Q: What does vdW-DF3-opt2 give for AlNb₂C MAX phase (P6₃/mmc, #194) (remark: the same as without the splitting, since it is a metal in vdW-DF3-opt2)?
A: The highest phonon frequency as q → 0 including the nonanalytic term is 641 cm⁻¹.

Task: estimate the BLYP result for M-type hexaferrite BaFe₁₂O₁₉ (remark: the same as without the splitting, since it is a metal in BLYP).
Answer: highest phonon frequency as q → 0 including the nonanalytic term 565 cm⁻¹